Simulation summary

rhombohedral ScHf₃Zr₃N₈ [R3̄m] by r2SCAN → bulk elastic modulus 246 GPa
trigonal VMnCAs [P3̄m1] by r2SCAN → bulk elastic modulus 154 GPa
hexagonal Ba₄OI₆ [P6₃mc] by r²SCAN+rVV10 → bulk elastic modulus 26 GPa
Ca2CuN [Cmcm] by r2SCAN → bulk elastic modulus 55 GPa
rhombohedral Sr₄Te₃ [R3̄m] by r²SCAN+rVV10 → bulk elastic modulus 28 GPa
cubic Fr₂SnI₆ [Fm3̄m] by r²SCAN+rVV10 → bulk elastic modulus 14 GPa
monoclinic RbTaSBr₄ [C2] by r²SCAN+rVV10 → bulk elastic modulus 15 GPa
tetragonal ZrFeCoGe₂ [I4̄m2] by r2SCAN → bulk elastic modulus 147 GPa
orthorhombic Pd₃Bi [Pmmn] by r2SCAN → bulk elastic modulus 137 GPa
orthorhombic Sc₂Ag₃Sn₃ [Pmmm] by r2SCAN → bulk elastic modulus 81 GPa
NiCoF4 [Cmmm] by r²SCAN+U → bulk elastic modulus 120 GPa
triclinic C₁₂H₁₈ [P1̄] by r²SCAN+rVV10 → bulk elastic modulus 13 GPa
orthorhombic Ca₂Ni₂Ag [Immm] by r2SCAN → bulk elastic modulus 68 GPa
tetragonal Ag₃Se₂ [P4̄2₁m] by r2SCAN → bulk elastic modulus 60 GPa
tetragonal Na₄OI₂ [I4/mmm] by r2SCAN → bulk elastic modulus 24 GPa [observed: bulk modulus 52 GPa (tetragonal)]
monoclinic Sc₆P₃SeS₂ [C2/m] by r2SCAN → bulk elastic modulus 99 GPa